Calculated properties

monoclinic potassium tantalum selenide KTa2Se4 (space group No. 6)
functional: r2SCAN+rVV10
plasma frequency along the a axis: 0.86 eV
plasma frequency ωp along b: 1.80 eV
plasma frequency for light polarized along c: 0.71 eV
maximum plasma frequency over all directions: 1.80 eV

tetragonal LiHo4Al3 intermetallic (space group No. 139)
functional: r2SCAN meta-GGA
shear elastic modulus: 40 GPa
E: 99 GPa